DFT results

formula & space group & case & theory & magnetic moment of Ag in the lowest-energy state [μ_B] & ΔV_rel (ground state) [Å^3] & shortest Ag-Si distance in the lowest-energy state [Å] & shortest Ag-Ti distance in the lowest-energy state [Å] \\
\hline
Ti5Si3 & P6_3/mcm & Ag diffusion via vacancies, on the Ti sublattice, in a pair with one Ti vacancy & DFT (r2SCAN) & 0.0 & -4.6 & 2.58 & 3.07 \\